First-principles data

formula & space group & case & method & ionization energy [eV] \\
\hline
Mg$_2$BN$_2$Br & C2/c, no. 15 & (010) surface, 9.9 Å film & DFT-HSE06 & 5.96 \\
MgPb$_2$Sn$_2$S$_5$ & R3m, no. 160 & (11-20) surface, 6.0 Å film & DFT-r2SCAN & 4.53 \\